At the rSCAN level, In2Ga3AlAsP5 (Cm) shows an electron band mass of 0.21 mₑ.
At the GGA-PBE level, In₄GaP₅ (R3m, rhombohedral) shows an electron band mass of 0.06 mₑ.
According to PBE+D3, an atomically thin sheet of BiSbI₆ (R3, rhombohedral) (1 layer) has an electron band mass of 0.37 mₑ.
At the mBJ level, Pb₂HfTiO₆ (R3m, rhombohedral) shows an electron band mass of 2.01 mₑ.
At the PBE+D4 level, In₈Al₃GaP₁₂ (P1, triclinic) shows an electron band mass of 0.10 mₑ.
According to r²SCAN+SOC, vacancy-ordered double perovskite cesium hexachloroplatinate (Fm3̄m, cubic) has an electron band mass of 0.95 mₑ.
At the GGA-PBE level, HZO (I4₁/a, tetragonal) shows an electron band mass of 0.86 mₑ.
At the PBE+D3 level, Ga₂Al₃P₂As₃ (Cm, monoclinic) (remark: doubtful) shows an electron band mass of 0.34 mₑ.
According to PBE+D3(BJ), a sheet of Sn3ZnO4 (Amm2) (2 layers) (remark: doubtful) has an electron band mass of 0.49 mₑ.
According to SCAN, an atomically thin sheet of α-germanium selenide (Pnma, orthorhombic) (2 layers) has an electron band mass of 0.16 mₑ.
At the r²SCAN+rVV10 level, TiRuO₃ (R3c, rhombohedral) shows an electron band mass of 1.42 mₑ.
At the LDA level, a sheet of BiSb5Te9 (Cm) (2 layers) shows an electron band mass of 0.09 mₑ.